| Crystal | Space group | Case | Theory | Remark | Result |
|---|---|---|---|---|---|
| triclinic Cl6 Hg1 K2 Mn1 | P-1 | - | r2SCAN+rVV10 | not the ground state | magnetization M 0.50 Bohr magnetons per atom |
| hexagonal Fe3 Pt1(0001) | P6$_3$/mmc | 10.6 Å film | GGA-PBEsol | - | surface energy σ 2.19 J/m² |
| monoclinic La1 Ru1 Si2 | P2$_1$/m | - | r2SCAN+SOC | - | density of states N(E) averaged over approximately E$_F$ ± 0.4 eV 0.395 states/eV per atom |
| tetragonal Mo5 Nb4 Ti1(101) | P4/mmm | 12.5 Å film | r²SCAN | - | average nearest-neighbor distance 2.658 Å; film thickness measured between the outermost atomic centers 11.63 Å; shortest interatomic distance 2.401 Å |
| rhombohedral Cu3 S1 Se3 V1 | R3m | - | PET-OMAD-S+D3(BJ) (machine-learned potential) | - | G$_H$ 24.26 GPa; Young's modulus (Voigt–Reuss–Hill average) 62.17 GPa; elastic stiffness coefficient c$_{11}$ 82.18 GPa; elastic stiffness coefficient c$_{12}$ 31.55 GPa; elastic stiffness coefficient c$_{13}$ 33.39 GPa; elastic stiffness coefficient c$_{33}$ 67.50 GPa |
| tetragonal As1 O8 V1 Y2 | I-4m2 | - | EV93 | - | calculated minimum direct band gap 3.693 eV |
| tetragonal Au1 N1 Ni1 Sr2 | P4/mmm | neutral H$_{i}$ defect, 30-atom cell | OFR2 | - | density of states N(E) averaged over approximately E$_F$ ± 0.4 eV 0.497 states/eV per atom |
| TaWGe2Si2 | P4/mmm | neutral Ge-on-W antisite, 24-atom cell, from the pure elements | r²SCAN | - | defect formation energy 4.64 eV |
| Ti6ZnSn | P4/mmm | - | SG4 | - | volume 16.5 Å³/atom |
| hexagonal Mn2 Te3(10-11) | P6$_3$/mcm | 8.1 Å film | MACE-MPA-0 (machine-learned potential) | - | surface energy σ 0.31 J/m² |
| trigonal C6 Hf4 Nb1 Ti1 | P3m1 | P$_{C}$ defect (site 1 of 6), 1 in 24 | r²SCAN | doubtful | density of states N(E) averaged over approximately E$_F$ ± 0.4 eV 0.185 states/eV per atom |
| rhombohedral Cd1 Hg3 Se2 Te2(11-20) | R3m | 11.2 Å film | r²SCAN | - | valence band maximum below the vacuum level 5.33 eV |
| MgTi3N | R-3m | Zr substituting for Ti, 1 in 21 | PET-OMAD-S (machine-learned potential) | - | energy of substitution 0.13 eV |
| tetragonal Ga2 Po1 Se4(100) | I4/m | 7.5 Å film | r²SCAN | - | valence band maximum below the vacuum level 5.83 eV |
| Hg2Zn3Se3Te2 | Cm | (010) surface, 4.2 Å film | r²SCAN | - | valence band maximum below the vacuum level 5.67 eV |
| orthorhombic Au2 Ga2 Sr1 | Cmme | Ge$_{Ga}$ defect (5-fold site), 1 in 12 | r²SCAN | - | energy of substitution 0.22 eV |